First-principles data

At the one-shot HSE06 on r²SCAN+rVV10 orbitals and geometries level, a free-standing (101) film of 5 cation layers cut from tetragonal (P42/nmc) ZrO2 (indexed on a 3.6 × 3.6 × 5.2 Å cell, in-plane lattice relaxed, with areas as cut, bare) (remark: not checked against measurements; the k-mesh can miss a band edge) shows an energy from the valence band maximum to the vacuum level (average of both surfaces) of 8.18 eV, an Eea averaged over the two sides of 2.63 eV and a calculated energy band gap (counting any surface states) of 5.55 eV.

At the r²SCAN+rVV10 level, antipolar o-Hf₀.₅Zr₀.₅O₂ (Pbca) with 12.5% Ga cation substitution compensated by 3.12% vacancies on the O sublattice (zero stress, one Hf₁₄Zr₁₄Ga₄O₆₂ special quasirandom structure (SQS)) (remark: not checked against measurements) shows a calculated energy band gap (counting any defect levels) of 4.32 eV.

At the ωB97M-V//ωB97X-D3(BJ) level, formation of the Cl⁺ fragment ion from gaseous SCl₂⁺ by neutral loss of SCl (remark: not checked against measurements) shows a 0 K dissociation energy of 6.18 eV.

According to r²SCAN+rVV10, Pᵢ in cristobalite-like GeSe₂ (I-42d, tetragonal) has a Bader charge of the P atom in charge state +1 of 0.13 e, a Bader charge of the P atom in charge state 0 of -0.16 e and a Bader charge of the P atom in charge state -1 of -0.24 e.

According to transition-state theory on r²SCAN+rVV10, the reaction [C4H9O3P]H* + MoOCl4 → [C4H9O3P]MoOCl3* + HCl at a full inhibitor layer of butylphosphonic acid (bound by BuPO3H2 + OH* → PC4H10O3* + H2O; 3.4 per nm²) on amorphous SiO₂ with 4.1 OH per 100 Å² of surface (in-plane cell area 1.45 nm², pressure of the gas 10 Pa) (remark: not checked against measurements; a chelated product may be lower; an unconfirmed saddle; one patch of a glass that a learned potential made; the slab has a lower form; with estimated vibrations) has a log10 of the site-normalized net reaction rate in s⁻¹ at 250 °C, with competing channels neglected of -2.5, a log10 of the site-normalized net reaction rate in s⁻¹ at 400 °C, with competing channels neglected of -2.0 and a log10 of the site-normalized net reaction rate in s⁻¹ at 550 °C, with competing channels neglected of -1.6.

At the r²SCAN+rVV10 level, a surface In atom (bonded to 5 O, and to Cl of the adsorbate; 1.0 Å below the adsorbate-free surface's top heavy atom; one of 2 alike) beside the adsorbed product of the step HfCl4 → HfCl3* + Cl* on clean In₂O₃(111) (bixbyite, space group Ia-3) (at a coverage of 0.56/nm²) (remark: the product may have lower forms) shows a shortest In-O bond distance of 2.10 Å, a distance from In to its farthest bonded O neighbor of 2.25 Å and a substrate–adsorbate bond distance d(In–Cl) of 2.63 Å.

According to r²SCAN, monoclinic (P21/c) ZrO₂ where Al and Ga occupy 6.25% and 6.25% of the cation sites and compensating vacancies occupy 3.12% of the O sites (zero stress, one Zr₂₈Al₂Ga₂O₆₂ special quasirandom structure (SQS)) (remark: not checked against measurements) has a pseudocubic lattice parameter, shortest axis of 5.123 Å, a second-longest pseudocubic lattice parameter of 5.166 Å and a maximum pseudocubic lattice parameter of 5.317 Å.

At the ωB97M-V//ωB97X-D3(BJ) level, the gas-phase dissociative ionization e⁻ + V(O)H → VO + H⁺ + 2 e⁻ (remark: not checked against measurements) shows a thermochemical threshold at 0 K of 16.05 eV.

At the r²SCAN+rVV10 level, a slab model of the orthorhombic Pca21 HfO₂ (001) surface (free-standing, 6 cation layers) (c as the polar axis, O exchanged for F on the negative surface and F⁻ adsorbed on the positive surface, 3 of each per 1×2 cell of area 52 Å²) (remark: not checked against measurements; it may have no barrier to the lower form; only metastable) shows a d_1,2 (cation layers numbered from the P+ surface) of 2.514 Å, a d_2,3 (cation layers numbered from the P+ surface) of 2.525 Å, a d_3,4 (cation layers numbered from the P+ surface) of 2.523 Å, a d_4,5 (cation layers numbered from the P+ surface) of 2.532 Å and a d_5,6 (cation layers numbered from the P+ surface) of 2.511 Å.

At the r²SCAN level, Ni on Al's site in Al3Sc (Pm-3m) (remark: not checked against measurements) shows an E_sol(Ni), μ_Ni = E_bulk(Ni), μ_Al = E_bulk(Al) of -0.21 eV.

At the harmonic transition-state theory on RPBE//rev-vdW-DF2 level, the surface step CH₂CHC(O)CHCC* + O* → CHCHC(O)CHCC* + OH* on the (211) face of rhodium shows a 200 °C forward rate constant per site at unit coverages, log10(k/s⁻¹) of -2.0, a 300 °C forward rate constant per site at unit coverages, log10(k/s⁻¹) of 0.6, a 400 °C forward rate constant per site at unit coverages, log10(k/s⁻¹) of 2.4 and a log10(k_rev/s⁻¹) at 300 °C, per site at unit coverages of 0.3.

At the rev-vdW-DF2 level, SiCl₂N(C(CH₃)(NCH₃))(CH₃)* → Me-amd* + SiCl₂* on the Ru/Si-terminated (110) surface of CsCl-type RuSi (Me-amd: N,N'-dimethylacetamidinate) (remark: not checked against measurements) shows a reaction energy with each species adsorbed separately of 0.11 eV.